Calculated properties

Calculations on Ti4SiGeW2C8 (Cm) with HSE06 (remark: doubtful: it includes the strain energy of another functional's geometry) yield an energy of mixing from Ti2SiWC4 and Ti2GeWC4 in the P3m1 structure of -1.648 meV/atom.